Calculated properties

| Compound | Symmetry | Case | Method | Remark | Result |
|---|---|---|---|---|---|
| ilmenite-type ZnSnO3 | - | (0001) facet, thickness t = 14.0 Å | DFT (LDA) | doubtful: it includes the strain energy of another functional's geometry | surface energy γ 0.61 J/m^2 |
| GaB3P4 | Amm2, no. 38 | - | PBEsol+D3 | - | D(E) averaged from about 0.4 eV below to about 0.4 eV above E_F 0.030 states/eV per atom |
| Zr3GeSi | C2/m, no. 12 | neutral V(Zr) (next to 2 Ge and 4 Si), 30-atom simulation cell | SOGGA11 | - | D(E) averaged from about 0.4 eV below to about 0.4 eV above E_F 0.729 states/eV per atom |
| Cd4HgZnTe6 | Cm, no. 8 | neutral Zn(Te) (site 5 of 6), 36 atoms per supercell, pure elements as reference | SCAN+rVV10 | doubtful: it includes the strain energy of another functional's geometry | defect formation enthalpy ΔH_f 2.63 eV |
| YScGa | - | (100)-oriented film, about 8 Å thick, orientation given in the ordered crystal's axes, with cadmium in place of the outermost gallium | DFT (LDA) | - | D(E) averaged from about 0.2 eV below to about 0.2 eV above E_F 1.489 states/eV per atom |
| LaMn12 | I4/mmm, no. 139 | - | MACE-MPA-0 (machine-learned potential) | - | enthalpy of formation -0.01 eV atom⁻¹ |
| Ti2Pt2In | - | (100)-oriented film, about 7 Å thick, orientation given in the ordered crystal's axes, with palladium in place of the outermost platinum | DFT-HSE06 | - | D(E) averaged from about 0.2 eV below to about 0.2 eV above E_F 0.643 states/eV per atom |
| Fe2Al3Si | Fd-3m, no. 227 | - | rMS-RPBEl | - | D(E) averaged from about 0.4 eV below to about 0.4 eV above E_F 0.540 states/eV per atom |